| compound | system | theory | remark | core-level Ga 2p3/2 binding energy (from the vacuum level of the adsorbate-free surface, calibrated to one measured line) [eV] |
|---|---|---|---|---|
| α-Al2O3 (0001) (hydroxylated, bridging OH: 15.3 nm⁻²) | Ga atom (bonded to 3 Br, and to O of the surface) of intact adsorbed GaBr3, θ = 0.73 nm⁻² | HSE06 ΔSCF on r2SCAN+rVV10 geometries | its lab check passed, but had no case like this; its calibration, in a metal, may not carry over | 1123.15 |
| clean In0.5Ga0.5As(110) surface | surface Ga atom (bonded to 3 As, and to O of the adsorbate; 0.5 Å below the adsorbate-free surface's top heavy atom) beside intact adsorbed hexafluoroacetylacetone (enol), θ = 0.69 nm⁻² | PBEsol ΔSCF on r2SCAN+rVV10 geometries | its lab check passed, but had no case like this; the alloy is an ordered stand-in; its calibration, in a metal, may not carry over | 1121.44 |
| clean GaN(10-10) surface | surface Ga atom (bonded to H and 3 N; 0.1 Å above the adsorbate-free surface's top heavy atom) beside reacted SiH3(NiPr2) (split into C6H16NSi (on Ga and N) and H (on Ga)), θ = 1.01 nm⁻² | HSE06 ΔSCF on r2SCAN+rVV10 geometries | its lab check passed, but had no case like this; its calibration, in a metal, may not carry over; other products may be lower | 1121.99 |
| amorphous InGaZnO4 surface at a coverage of 6.9 OH per nm² | surface Ga atom (bonded to 3 O, and to N of the adsorbate; 1.2 Å below the adsorbate-free surface's top heavy atom) beside intact adsorbed Ga(NMe2)3, θ = 0.86 nm⁻² | HSE06 ΔSCF on r2SCAN+rVV10 geometries | its lab check passed, but had no case like this; one small patch, and a learned potential made the glass; the surface is metastable, as it has a lower form; its calibration, in a metal, may not carry over; a bond of the surface opens | 1122.32 |